First-principles data

Gd2ThFe9 (R3m) by PBEsol+U (remark: doubtful: it includes the strain energy of another functional's geometry) → formation energy referenced to the R3̄m phases of ThFe₃ and GdFe₃ -2.921 meV per atom
GdTh2Fe9 (R3m) by PBEsol+U (remark: doubtful: it includes the strain energy of another functional's geometry) → formation energy referenced to the R3̄m phases of ThFe₃ and GdFe₃ -1.938 meV per atom